{"formula": "HoHg(110)/CoSi₂(110)", "xc": "r2SCAN+rVV10", "ideal work of separation [J m⁻²]": 3.36, "d_min (film–substrate) [Å]": 2.78, "ΔΦ (film relative to the substrate) [eV]": -1.23}